Simulation summary

DFT-HSE06 run on α-Al2O3, Cr_Al, charge -1, spin 2, about C1 symmetry, nucleus: Al with 6 O at 1.81 to 1.99 Å, 3.2 Å from the atom with the most spin (remark: the isotropic part lacks core polarization) finished: ²⁷Al principal hyperfine constant Aii (smallest in magnitude) = 2.17 MHz, aluminum-27 A-tensor principal value ranked second by magnitude = 2.29 MHz, largest-magnitude principal value of the ²⁷Al hyperfine tensor = 4.14 MHz
DFT-HSE06 run on 2H-AlN, Vac_N–Zr_Al pair, charge -1, spin 1/2, about Cs symmetry, nucleus: Al with 3 N at 1.92 to 1.95 Å, 2.85 Å from the atom with the most spin, mean of 2 alike (remark: the isotropic part lacks core polarization) finished: ²⁷Al principal hyperfine constant Aii (smallest in magnitude) = 183 MHz, aluminum-27 A-tensor principal value ranked second by magnitude = 188 MHz, largest-magnitude principal value of the ²⁷Al hyperfine tensor = 228 MHz